Computed values

| compound | space group | system | theory | remark | result |
|---|---|---|---|---|---|
| bilayer of α-In2Se3-type Al2Te3 (fourfold side down) sliding from AbBcA BcCaB to AbBcA CaAbC stacking | - | site letters run upward through the stack, cations lowercase and anions uppercase | HSE06-D3(BJ) on r2SCAN+rVV10 geometries | not checked against measurements; rough, as the gap is nearly or fully closed | change in the electrostatic potential step (top vacuum minus bottom vacuum) 11.5 mV; switchable vertical polarization in 2D (half the absolute difference in areal dipole density between the two states) 0.051 pC/m |
| O_i near the SiO2/Al0.25Ga0.75N interfaces (polar faces of Al0.25Ga0.75N) | - | 0.4 Å into the amorphous SiO2 from interface 2, the N face, (000-1), of Al0.25Ga0.75N against SiO2, bonded to 1 N + 1 Si at charge +1, bonded to 1 Al + 1 Ga + 1 Si at charge -2 | HSE06 | one site in one model; includes a wider rearrangement of the stack; this method missed its lab check | spacing of the (q/q−1) and (q+1/q) charge transition levels, U_eff = ε(q/q−1) − ε(q+1/q), at q = 0 2.81 eV |
| hydroxylated monoclinic HfO2(001), with 7.6 bridging OH per nm², after adding 7.6 HF per nm² | - | one impact of a neutral 25 eV Ar atom, incident along the normal, aimed at a point 0.1 Å from the highest Hf atom, on a line that passes 0.70 Å from F at the top and 1.99 Å from H at the top, slab at 0 K, depths below the host's highest atom, negative above it | r2SCAN molecular dynamics | one trajectory, not a mean | distance from the projectile to the nearest atom at 1.2 fs 3.23 angstrom; distance from the projectile to the nearest atom at 7.1 fs 2.60 angstrom; distance from the projectile to the nearest atom at 13 fs 2.01 angstrom; distance from the projectile to the nearest atom at 20.4 fs 1.61 angstrom; distance from the projectile to the nearest atom at 29.8 fs 2.04 angstrom; distance from the projectile to the nearest atom at 49.4 fs 2.17 angstrom |
| low-cristobalite SiO2(101) (single-silanol coverage: 4.9 nm⁻²) | - | band of the bend of OH bonded to Si (mixed with the Si-O stretch of OH bonded to Si; motion of the slab's own bonds; 2 modes per cell) at the reacting site before the step O-H* + HfI4 → O-HfI3* + HI, lateral cell size 1.6 nm² | r2SCAN+rVV10 | - | relative weight of the specified vibration in the band 60 % |
| a single Ti adatom at a close-packed step of V(110) | - | - | r2SCAN+rVV10 | this method missed its lab check on barriers; the program warned about an electronic state | activation energy for adatom hopping on the upper terrace 0.060 eV; step-edge diffusion barrier (hopping along the step's foot) 0.285 eV; E_ES (hopping), descent saddle relative to terrace saddle 1.547 eV; excess energy of the exchange-descent transition state over the terrace-diffusion transition state 0.723 eV |
| Ge(110)-H surface (one H on each top Ge atom) at an adsorbed HCl coverage of 4.4 per nm² | - | removal of one surface atom as GeCl2(g), lateral cell area of 1.36 nm² | HSE06//r2SCAN+rVV10 | not checked against measurements; a rebuilt layer, which a real surface needn't reach; an upper bound | ΔE_rem (minimum over sites found, any ligands supplied by the surface) 0.58 eV |
| reaction Ru(acac)2(CO)2* + H* → Ru(acac)(CO)2* + Hacac* on Al-terminated RuAl(100) | - | Hacac: acetylacetone (enol), acac: acetylacetonate | harmonic transition-state theory on optB88-vdW//rev-vdW-DF2 | the same calculation in rev-vdW-DF2 missed its lab check on barriers; the barrier may be too low, as DFT didn't follow the whole path; the barrier may be far too high, as the path may not begin at the reactant's lowest pose; only an estimate, as no saddle converged | 200 °C forward rate constant per site at unit coverages, log10(k/s⁻¹) -5.7; 300 °C forward rate constant per site at unit coverages, log10(k/s⁻¹) -2.2; 400 °C forward rate constant per site at unit coverages, log10(k/s⁻¹) 0.3 |
| activated complex in the gas-phase protolytic reaction between SiH2I2 and HBr that yields SiH2BrI and HI | - | singlet reaction channel | ωB97X-D3(BJ) | - | r(Si–I) for the bond being broken 2.71 angstrom; bond order (Mayer) of the Si–I bond undergoing cleavage 0.75; r(H–Br) for the bond being broken 1.49 angstrom; bond order (Mayer) of the H–Br bond undergoing cleavage 0.78; incipient Si–Br bond distance 2.47 angstrom; Si–Br Mayer bond order (forming bond) 0.66 |
| (21-31) twin in hcp Ru doped with Ni at the boundary | - | one segregated atom for every 0.93 nm² of boundary | PBEsol | the same calculation in r2SCAN missed its lab check | minimum segregation energy over all sites, relative to a substitutional site in bulk Ru (negative if bound) -0.61 eV |
| amorphous In-Zn mixed oxide with a molar In-to-Zn ratio of 2:1 | - | In atom (neighbours O at 2.09, 2.14, 2.15, 2.25 and 2.33 Å; nearest metal Zn at 3.09 Å; 2.21 Å from the defect) at an O vacancy with one H 3.1 Å away (charge 0; as H on metal; the missing O was bonded to 3 In and 1 Zn; the metals nearest to the vacant site are In at 1.8 Å, In at 2.2 Å, In at 2.2 Å, In at 3.4 Å and In at 3.5 Å) | r2SCAN | a learned potential made the glass; the structure isn't a minimum in HSE06; this form is never the stable one in HSE06 | s-projected atomic spin population (PAW sphere) 0.006 electrons; atomic p spin population (PAW sphere) 0.005 electrons; d-orbital spin population in the atom's PAW sphere 0.005 electrons |
| Mn_4 supported on β-Si3N4 (10-10) with 4.5 NH2 per nm² and 4.5 NH per nm² | - | most favorable lying-down configuration | r2SCAN+rVV10 | the flat form isn't level | shortest Mn-Mn bond length in the cluster 2.55 angstrom; shortest bond length to surface N 2.23 angstrom; Q_Bader of the cluster 0.21 e; Hirshfeld-partitioned net spin moment on the supported cluster 7.9 Bohr magnetons; binding energy of the cluster to the surface, relative to the free cluster in the same frozen geometry (positive if bound) 2.68 eV |
| Mg3CdTe4 | P-43m | substitutional Sb impurity at the Cd site, chemically ordered alloy | DD-RSH-CAM | spin-orbit coupling matters here, and is left out | transition level ε(+1/+2) measured from the VBM 0.54 eV; transition level ε(+1/+2) measured down from the CBM 2.81 eV; transition level ε(0/+1) measured from the VBM 1.98 eV; transition level ε(0/+1) measured down from the CBM 1.38 eV; transition level ε(-1/0) measured from the VBM 2.44 eV; transition level ε(-1/0) measured down from the CBM 0.92 eV |
| 4H-SiC | P63mc | Cl on C's site next to interstitial N, 4H polytype, charge -1, spin 1/2, on the hexagonal site of C, about Cs symmetry, nucleus: Si with 3 C at 1.90 Å, 1 Cl at 1.94 Å and 3 Si at 2.51 Å, with the most spin | DD-PBE0 on HSE06 geometries | the isotropic part lacks core polarization | Si-29 contact hyperfine constant -362 MHz; anisotropic ²⁹Si hyperfine constant b (A∥ = a + 2b) -27.7 MHz |
| the gas-phase oxidative addition NiCl2 + N2H4 → Ni(NH2)2Cl2 | - | - | PBE0-D3(BJ)//ωB97X-D3(BJ) (ωB97X-V for some structures) | the same calculation in ωB97M-V missed its lab check on activation energies; spin-contaminated; part of the path wasn't followed, so the barrier may be higher | ΔH‡(298 K) from separated reactants on the singlet surface 129.6 kJ/mol |
| bare (10-10)-oriented AlN surface | - | ordered monolayer of the phosphonic acid C6H7O3P (R-PO(OH)2 → RPO3H* + H*, R = phenyl, H* on a surface anion), surface density 2.59 molecules per nm², 2 in each cell | r2SCAN+rVV10 on rev-vdW-DF2 geometries | this kind of calculation missed its lab check; such changes were mostly too negative; protons moved, so the layer isn't quite the equation's product | work function change upon coating (vacuum level shift, no band bending) 0.67 eV |
| MgO | Fm-3m | Mn on Mg's site, charge +2, spin 3/2, about Oh symmetry, nucleus: O with 6 Mg at 2.09 to 2.12 Å, 3.62 Å from the atom with the most spin, mean of 8 alike | PBEsol on HSE06 geometries | - | ¹⁷O Fermi contact term -0.49 MHz; ¹⁷O anisotropic hfi parameter (A∥ − a)/2 -0.29 MHz; ¹⁷O quadrupolar coupling constant C_Q -0.03 MHz; spin density integrated over the atom's Voronoi cell 0.003 electrons |
| gaseous WCl5(OH) | - | name: pentachloro(hydroxo)tungsten | binary-encounter-Bethe (BEB) theory on G0W0 levels//ωB97X-D3(BJ) | not checked against measurements | Maxwellian-averaged ionization rate coefficient at an electron temperature of 2 eV 4.5e-16 m³/s; Maxwellian-averaged ionization rate coefficient at an electron temperature of 3 eV 4.3e-15 m³/s; Maxwellian-averaged ionization rate coefficient at an electron temperature of 5 eV 3.1e-14 m³/s; Maxwellian-averaged ionization rate coefficient at an electron temperature of 10 eV 1.7e-13 m³/s |
| β-gallium oxide | - | complex of a substitutional Li impurity at the Ga site and an O monovacancy, charge +1, spin 1/2, on the Ga site with 4 O at a mean 1.84 Å and the O site with 3 Ga at a mean 1.91 Å, about C1 symmetry, nucleus: Li with 3 O at 1.76 to 1.87 Å, part of the defect, 1.87 Å from the atom with the most spin | PBEsol on HSE06 geometries | - | ⁷Li Fermi contact coupling A_iso -2.95 MHz; axial component b of the ⁷Li hyperfine tensor (A∥ = A_iso + 2b) 2.34 MHz; quadrupole coupling constant χ(⁷Li) -0.42 MHz; spin density integrated over the atom's Voronoi cell -0.003 electrons |
| subsurface F migration toward the (111) surface of Rh | - | the most weakly bound atom of an adsorbed layer of 5.3 F atoms/nm² (3 per cell), with the others left on the surface, from its most stable site 2.15 to 4.3 Å deep to that on the surface | BEEF-vdW + harmonic transition-state theory on rescaled rev-vdW-DF2 geometries and vibrations | not checked against measurements; a host atom moved far off its site; metastable, as a structure with a displaced host atom lies lower; a lower route may have been missed | log₁₀[k(200 °C)/s⁻¹] 2.0; log₁₀[k(300 °C)/s⁻¹] 3.8; log₁₀[k(400 °C)/s⁻¹] 5.0 |
| O vacancy with 2 N in place of 2 O beside it near the interface of amorphous HfO2 on monolayer MoS2 | - | within non-crystalline HfO2, 1.1 Å from interface no. 1 | r2SCAN+rVV10 | one site in one model; shallow levels aren't counted; involves a charge at which two N have bonded as N2 or its anion; the defect moves or rebonds away from this site; includes a wider rearrangement of the stack | ground-state charge for an electron chemical potential at the VBM of monolayer MoS2 6 e; lowest-energy charge state when the Fermi level is at the conduction band edge of the MoS2 monolayer 0.00 e |
| reaction Al(CH3)2Cl(g) + Si2Cl6(g) → Al(SiCl3)(CH3)Cl(g) + SiCl3CH3(g) | - | - | r2SCAN-D4//ωB97X-D3(BJ) | not checked against measurements | enthalpy change from reactants to products at 298 K -20.9 kJ/mol |
| dissociation of Ir(cyclo[C(CH2)CHCHCHCH])(COD)* into Ir(COD)* and cyclo[C(CH2)CHCHCHCH]* on the Ir(100) surface | - | cod: 1,5-cyclooctadiene | optB88-vdW//rev-vdW-DF2 | the same calculation in rev-vdW-DF2 missed its lab check; an adsorbate's ring lies on the surface, and has nearly left its metal | transition-state energy relative to the adsorbed reactant 0.38 eV |
| amorphous In-Zn oxide (In:Zn = 1:1) | - | 36 Zn atoms, defect-free, quenched sample 7 | r2SCAN with semicore states | such values missed their lab check; a learned potential made the glass | site-averaged absolute value of C_Q for ⁶⁷Zn (all Zn sites) 21.4 MHz; average magnitude of C_Q(⁶⁷Zn) for the 35 Zn atoms bonded to 4 O 21.1 MHz |
| gaseous tert-butylamine (tBuNH2) | - | N atom (bonded to 2 H and C), one molecule in free space | all-electron r2SCAN ΔSCF on r2SCAN+rVV10 geometries | - | N 1s core-level shift with respect to N bound to 3 H atoms in gaseous NH3 -0.98 eV |